DFT results

According to PBE+D3(BJ), a sheet of WMoSe3Te (space group C2/m) (1 layer) has a cleavage energy Ecl of 0.58 J m⁻².
According to PBE+D3(BJ), an ultrathin sheet of CuSnO₂ (space group P4mm) (1 layer) (remark: doubtful) has a cleavage energy Ecl of 0.38 J m⁻².